Simulation summary

[HSE06 ΔSCF on r²SCAN+rVV10 geometries] hydroxyl-covered monoclinic HfO2(-111) with OH densities of 2.3 nm⁻² (terminal) and 2.3 nm⁻² (bridging), surface Hf atom (bonded to 6 O, and to Cl of the adsorbate; 1.7 Å below the adsorbate-free surface's top heavy atom) beside the adsorbed product of the step O-H* + O-HfCl3* → (O)2HfCl2* + HCl (earlier: HfCl4 binds at O-H and loses Cl as HCl), at a coverage of 0.76/nm² (remark: its lab check passed, but had no case like this; its calibration, in a metal, may not carry over; the product may have lower forms; less sure for a transition metal in a compound): Hf 4f7/2 binding energy (referenced to the vacuum level of the adsorbate-free surface, calibrated to one measured line) = 21.70 eV